NbP2Se7 (space group No. 167) by r2SCAN+rVV10 -> E_form -0.15 eV/atom
MoLa2O6 (space group No. 4), NM calculation by DFT-r2SCAN -> E_form -3.05 eV/atom
CoMn3Sc2 (space group No. 12) by DFT-r2SCAN -> E_form -0.16 eV/atom
SnHgAg2Te4 (space group No. 121) by r2SCAN+rVV10 -> E_form -0.14 eV/atom